At the LAK on r²SCAN geometries level, an O atom (bonded to 2 In and 1 Zn; 2.78 Å from the defect) at interstitial H (charge -1; as H on metal; nearest metals Ga at 1.6 Å, Ga at 2.1 Å, Zn at 3.3 Å, In at 3.3 Å and Ga at 3.3 Å) in amorphous InGaZnO4 (remark: such values missed their lab check; a learned potential made the glass; usually not the lowest form at this charge) shows a quadrupole coupling C_Q of ¹⁷O of 3.31 MHz.